[r²SCAN] Sc3Tl2CsF12 (space group R-3m, #166): electron effective mass = 10.00 electron masses
[r²SCAN+rVV10] C16H19BrFeO3 (space group P21, #4): electron effective mass = 27.00 electron masses
[r²SCAN+rVV10] CaPuBr6 (space group R-3): electron effective mass = 14.00 electron masses
[r²SCAN] Na3Rb2IO6 (space group C2/m, #12): electron effective mass = 0.51 electron masses
[r²SCAN] KLi2SrH5 (space group P4/mmm): electron effective mass = 0.82 electron masses
[r²SCAN] Ta2PbTl2O7 (space group I4/mmm, #139): electron effective mass = 0.50 electron masses
[r²SCAN+U] TiRhF6 (space group P-1, #2): electron effective mass = 1.70 electron masses
[r²SCAN] Nb2LaRbO7 (space group Imma, #74): electron effective mass = 0.63 electron masses
[r²SCAN+rVV10] CsTmS2 (space group R-3m): electron effective mass = 0.45 electron masses
[r²SCAN+rVV10] SnHgS (space group P3m1, #156): electron effective mass = 0.27 electron masses
[r²SCAN+rVV10] TlIn4Br5 (space group Immm): electron effective mass = 0.29 electron masses
[r²SCAN+rVV10] K2Se5 (space group P212121): electron effective mass = 0.90 electron masses
[r²SCAN+rVV10] Bi3SrO4Cl3 (space group I4mm, #107): electron effective mass = 0.38 electron masses
[r²SCAN+rVV10] GdFrTe4 (space group P4/nbm, #125): electron effective mass = 0.75 electron masses
[r²SCAN] Li2La3CmSb2O12 (space group P1, #1): electron effective mass = 1.70 electron masses
[r²SCAN] Ca3As2F (space group C2/c, #15): electron effective mass = 1.30 electron masses
[r²SCAN+rVV10] AsTeCl (space group P3m1, #156): electron effective mass = 0.22 electron masses
[r²SCAN] AmPa2O7 (space group R-3m, #166): electron effective mass = 11.00 electron masses
[r²SCAN+rVV10] Na2AsBr5 (space group C2, #5): electron effective mass = 0.55 electron masses
[r²SCAN+U+rVV10] Cr2Cs3Br9 (space group P63/mmc, #194): electron effective mass = 3.60 electron masses
[r²SCAN] Na3B5O8S (space group P21/c, #14): electron effective mass = 0.57 electron masses
[r²SCAN+rVV10] Ba6TeSe5 (space group C2/m): electron effective mass = 0.42 electron masses
[r²SCAN] ordered Ba0.25Sr0.75ZrO3 (space group Pm, #6): electron effective mass = 0.72 electron masses
[r²SCAN+rVV10] Cd(CH4N2S)2(SCN)2·2H2O (space group P-1, #2): electron effective mass = 1.90 electron masses
[r²SCAN+rVV10] C13H13NO3S (space group P21, #4): electron effective mass = 6.90 electron masses
[r²SCAN+rVV10] SnTe (space group Pnma): electron effective mass = 0.18 electron masses
[r²SCAN] Mo2LaRbO8 (space group P4/nnc, #126): electron effective mass = 5.70 electron masses
[r²SCAN+rVV10] ZnSr2SbP (space group Cmc21, #36): electron effective mass = 0.62 electron masses
[r²SCAN] RbMoO6As (space group Fddd, #70): electron effective mass = 1.60 electron masses
[r²SCAN] LaBSe3 (space group P21/c, #14): electron effective mass = 2.30 electron masses
[r²SCAN] PdTl2F4 (space group C2/m, #12): electron effective mass = 3.10 electron masses
[r²SCAN+rVV10] C10H14CdN8O2 (space group P-1, #2): electron effective mass = 3.50 electron masses